{"compound": "ZrGa2Al", "space_group": "P4/mmm", "method": "MS-B86bl", "density of states within about 0.2 eV of the Fermi level [states/eV per atom]": 0.460}
{"compound": "Ti2Ru3", "space_group": "I4/mmm", "method": "DFT-HSE06", "density of states within about 0.2 eV of the Fermi level [states/eV per atom]": 0.417}
{"compound": "V2Te", "space_group": "I4/mmm", "method": "MS2", "density of states within about 0.2 eV of the Fermi level [states/eV per atom]": 1.145, "mean Fermi velocity [10⁵ m/s]": 2.926}
{"compound": "BaSrPt", "space_group": "I4mm", "method": "DFT (LDA)", "density of states within about 0.2 eV of the Fermi level [states/eV per atom]": 0.648}
{"compound": "B2 HfNi", "space_group": "Pm-3m", "method": "HISS", "density of states within about 0.2 eV of the Fermi level [states/eV per atom]": 0.579, "mean Fermi velocity [10⁵ m/s]": 6.349}
{"compound": "FeNiSi8", "space_group": "Cmmm", "method": "DFT-HSE06", "density of states within about 0.2 eV of the Fermi level [states/eV per atom]": 0.162}
{"compound": "WMoIrPt", "space_group": "Pmmm", "method": "DFT-HSE06", "density of states within about 0.2 eV of the Fermi level [states/eV per atom]": 0.331, "mean Fermi velocity [10⁵ m/s]": 8.005}
{"compound": "Cu4Ni", "space_group": "C2/m", "method": "DFT-PBEsol", "remark": "doubtful: it relaxed to a cell whose proportions differ from the given one's by over 8%", "density of states within about 0.2 eV of the Fermi level [states/eV per atom]": 0.433, "Drude plasma energy (mean over directions) [eV]": 6.614, "Drude plasma energy (in the basal plane) [eV]": 6.681, "Drude plasma energy (along c) [eV]": 6.476, "resistivity times mean free path, ρλ (mean over directions) [10⁻¹⁶ Ω m²]": 7.630, "resistivity times mean free path, ρλ (in the basal plane) [10⁻¹⁶ Ω m²]": 7.510}